Calculations on a nearest-neighbor Hf_{Si}–C_{Si} pair in β-silicon nitride (charge +1, C1 symmetry) with HSE06 at r²SCAN's lattice yield an average distance between the defect C atom and 3 neighboring N atoms of 1.368 angstrom.